Calculated properties

rhombohedral Ca1 La2 Zn9 in R3̄m by DFT (r2SCAN) => C_abs/V of a small sphere in water (400–700 nm) 16 μm²/μm³, C_abs/V of a small sphere in water (700–1350 nm) 3.9 μm²/μm³